Simulation summary

- monoclinic HfO2(-111) hydroxylated to 2.3 OH/nm² at terminal sites and 2.3 OH/nm² at bridging sites, reaction O-[C3H9Si]* + MoO2Cl2 → O-MoOCl2(O[C3H9Si])* at a full inhibitor layer of (dimethylamino)trimethylsilane (bound by SiMe3(NMe2) + H* → SiC3H9* + C2H7N; 3.1 per nm²), less one molecule per cell,, simulation cell cross-section 1.31 nm²: ωB97M-V//r2SCAN+rVV10 (remark: not checked against measurements; the reference layer relaxed to a lower form) energy of the adsorbed products relative to the separated reactants -1.89 eV
- bare (100) face of TiN, reaction [C2H5S]* + MoCl5 → Cl* + [C2H5S]MoCl4* at a full inhibitor layer of diethyl disulfide (bound by Et2S2 → 2 C2H5S*; 2.8 per nm²), less one molecule per cell,, simulation cell cross-section 1.78 nm²: rev-vdW-DF2//r2SCAN+rVV10 (remark: not checked against measurements; in the adsorbed product the ligand only bridges to the surface) energy of the adsorbed products relative to the separated reactants -3.14 eV